First-principles data

ScGe [Cmcm] by DFT (r2SCAN) -> ε_2^inter(0.5 eV) 11, ε_2^inter(0.75 eV) 21, ε_2^inter(1 eV) 30, ε_2^inter(1.25 eV) 17, ε_2^inter(1.5 eV) 14, ε_2^inter(2 eV) 12
TaVIrPt [Pmmm] by DFT (r2SCAN) -> real relative permittivity (n² − k²) at 633 nm 7.9, Im(ε) at 633 nm 26
tetragonal Cs2RbCr2Br7 [I4/mmm, tetragonal] by r2SCAN+U+rVV10 -> magnetization 0.24 T, spin polarization at the Fermi level 100 %
tetragonal InGa2Te4 [I-42m, tetragonal] by r2SCAN+rVV10 -> shortest Ga–Te distance 2.70 Å, shortest In–Te distance 2.82 Å
Er2HfS5 [Pnma] by DFT (r2SCAN) -> Er 5d orbital occupancy per atom 1.8, Hf 5d orbital occupancy per atom 2.6, S 3p orbital occupancy per atom 4.7, VBM-referenced center of mass of the occupied S 3p partial DOS -2.62 eV
monoclinic C8H17N5O5Zn [C2, monoclinic] by r2SCAN+SOC -> r2SCAN+SOC band gap 4.68 eV
SeI3 [C2/m] by r2SCAN+rVV10 -> EFG V_zz (Se) -26.9 ×10²¹ V/m², electric field gradient asymmetry η at the selenium nucleus 0.98
tetragonal SrAgZnGe2 [I-4m2, tetragonal] by DFT (r2SCAN) -> G 38.6 GPa, modulus of elasticity 97.0 GPa, negative ratio of transverse to axial strain 0.26, calculated density 6.47 g/cm³, bulk modulus 66.1 GPa, Ranganathan–Ostoja-Starzewski anisotropy index 0.14
C4H12I5N [C2/c] by r2SCAN+rVV10 -> m_h* along b 1.7 m0, m_h at 8° to [100] 1.9 m0, hole effective mass at 8° from the normal to the ab plane 12 m0
Sc6Bi5Te [C2/m] by r2SCAN+rVV10 -> ΔE_f -0.9 eV per atom
rhombohedral Ga2(SeO4)3 [R-3, rhombohedral] by GW (G0W0@r2SCAN) -> theoretical min. direct gap 6.13 eV, quasiparticle weight at the valence band maximum 0.78, quasiparticle renormalization factor Z at the CBM 0.83, theoretical band gap in the presence of spin-orbit coupling 6.10 eV, theoretical direct gap E_g,dir with spin-orbit coupling included 6.12 eV
tetragonal Ta2NiRuSn2 [I-42d, tetragonal] by DFT (r2SCAN) -> effective mass of electrons 0.75 m0